Calculated properties

Ta$_2$AlC(0001)/hexagonal GaN(10$\bar{1}$0) interface / r²SCAN+rVV10 with HSE06 band edges (remark: this method failed a lab check: a barrier's change between two metals on one substrate) / n-type Schottky barrier height: 1.04 eV / p-type Schottky barrier height: 2.16 eV
film of NiGe(101) on Ta$_2$Si(211) / r²SCAN+rVV10 / ideal work of separation: 3.77 J m⁻² / minimum atom–atom distance between film and substrate: 2.27 angstrom / contact potential difference Φ(NiGe) − Φ(Ta$_2$Si): 0.286 eV
ScPO$_4$(100) on top of Si(111) / r²SCAN+rVV10 with HSE06 band edges / hole barrier from ScPO$_4$ into Si: -4.89 eV / electron barrier from Si into ScPO$_4$: 0.704 eV
film of Al$_4$C$_3$(0001) on ScAl$_3$N$_4$(010) [wurtzite (11-20)] / r²SCAN+rVV10 / ideal work of separation: 1.51 J m⁻² / minimum atom–atom distance between film and substrate: 1.90 angstrom / interface dipole: -0.111 eV
Ag$_2$BaS$_2$(0001) on top of hexagonal CdSe(0001)A / r²SCAN+rVV10 with HSE06 band edges / hole barrier from Ag$_2$BaS$_2$ into CdSe: -0.243 eV / electron barrier from CdSe into Ag$_2$BaS$_2$: 0.286 eV
La$_2$GeI$_2$(0001) on top of Ge(111) / r²SCAN+rVV10 with HSE06 band edges / hole barrier from La$_2$GeI$_2$ into Ge: -0.699 eV / electron barrier from Ge into La$_2$GeI$_2$: -0.734 eV
Zn0.625Cd0.375Te/Zn0.75Mg0.25Te on Zn0.75Cd0.25Te(001) / HSE06 with spin–orbit coupling / electron barrier from Zn$_{0.625}$Cd$_{0.375}$Te into Zn$_{0.75}$Mg$_{0.25}$Te: 0.276 eV / hole barrier from Zn$_{0.625}$Cd$_{0.375}$Te into Zn$_{0.75}$Mg$_{0.25}$Te: 0.212 eV / computed band gap E$_g$ of Zn$_{0.625}$Cd$_{0.375}$Te: 1.62 eV / computed band gap E$_g$ of Zn$_{0.75}$Mg$_{0.25}$Te: 2.11 eV
Mo(110) in contact with Ca-terminated CaTiO$_3$(010) (orthorhombic perovskite type) / r²SCAN+rVV10 / interfacial distance: 2.42 angstrom
Cmcm NiB(110) on I41/a BaWO4(001) / r²SCAN+rVV10 with HSE06 band edges (remark: this method failed a lab check: a barrier's change between two metals on one substrate) / n-type Schottky barrier height: 1.95 eV / p-type Schottky barrier height: 4.27 eV
NbSb$_2$(20$\bar{1}$)/InS(010) interface / r²SCAN+rVV10 with HSE06 band edges (remark: this method failed a lab check: a barrier's change between two metals on one substrate) / n-type Schottky barrier height: 0.836 eV / p-type Schottky barrier height: 1.05 eV
film of AlPO$_4$(0001) on Sr$_4$P$_2$O(101) / r²SCAN+rVV10 / ideal work of separation: 2.20 J m⁻² / minimum atom–atom distance between film and substrate: 2.16 angstrom / interface dipole: 3.06 eV
Fm-3m ScAs(100) on Pa-3 RuS2(100) / r²SCAN+rVV10 (remark: this method failed a lab check: work of separation) / ideal work of separation: 1.78 J m⁻²
film of ZnP$_2$(001) on Ca$_2$Al$_2$O$_5$(010) / r²SCAN+rVV10 / ideal work of separation: 1.09 J m⁻² / minimum atom–atom distance between film and substrate: 1.93 angstrom / interface dipole: 0.147 eV
LiNpSb$_2$(001) [P4/nmm] / r2SCAN meta-GGA / work function Φ: 2.28 eV
K$_2$PdCl$_6$(110) on top of Ge(110), lattice match 2 / r²SCAN+rVV10 with HSE06 band edges / hole barrier from K$_2$PdCl$_6$ into Ge: -2.22 eV / electron barrier from Ge into K$_2$PdCl$_6$: -0.754 eV
Y3Ru on amorphous HfO2 / r²SCAN with HSE06 band edges (remark: a learned potential made the glass; doubtful) / p-type Schottky barrier height: 4.61 eV
Sn$_{0.125}$Si$_{0.875}$/Si$_{0.59375}$Ge$_{0.34375}$Sn$_{0.0625}$ interface, (001) orientation, at the in-plane lattice constant of Si$_{0.8125}$Ge$_{0.1875}$ / HSE06 with spin–orbit coupling / electron barrier from Sn0.125Si0.875 into Si0.59375Ge0.34375Sn0.0625: 0.141 eV / hole barrier from Sn0.125Si0.875 into Si0.59375Ge0.34375Sn0.0625: -0.0801 eV / computed band gap E$_g$ of Sn0.125Si0.875: 0.692 eV / computed band gap E$_g$ of Si$_{0.59375}$Ge$_{0.34375}$Sn$_{0.0625}$: 0.753 eV
Bi(0001) in contact with ZrN(001) (rock salt type) / r²SCAN+rVV10 / ideal work of separation: 0.970 J m⁻² / adhesion work (no more than twice the surface energy of the metal): 0.622 J m⁻² / contact angle: 0 deg / interfacial distance: 3.02 angstrom
film of NdOBr(001) on Ge(100) / r²SCAN+rVV10 / ideal work of separation: 0.329 J m⁻² / minimum atom–atom distance between film and substrate: 3.61 angstrom / interface dipole: 0.542 eV
film of Ba$_3$P$_2$O$_8$(0001) on Ba$_3$As$_2$O$_8$(0001) / r²SCAN+rVV10 / ideal work of separation: 1.24 J m⁻² / minimum atom–atom distance between film and substrate: 2.82 angstrom / interface dipole: -0.0707 eV
In$_3$Hf gate electrode on a-HfSiO$_4$ / r²SCAN with HSE06 band edges (remark: a learned potential made the glass; doubtful) / p-type Schottky barrier height: 4.51 eV
Nb$_2$C(100)/Ba$_2$CaWO$_6$(101) interface / r²SCAN+rVV10 with HSE06 band edges (remark: this method failed a lab check: a barrier's change between two metals on one substrate) / n-type Schottky barrier height: 0.0161 eV / p-type Schottky barrier height: 4.23 eV
F-43m GaN(110) on Pbcn CaB2O4(101) / r²SCAN+rVV10 / ideal work of separation: 1.56 J m⁻² / minimum atom–atom distance between film and substrate: 1.54 angstrom / interface dipole: 0.627 eV
cubic ZnS(100) on top of cubic LaAlO$_3$(100), lattice match 3 / r²SCAN+rVV10 with HSE06 band edges / hole barrier from ZnS into LaAlO$_3$: 1.27 eV / electron barrier from LaAlO$_3$ into ZnS: -0.193 eV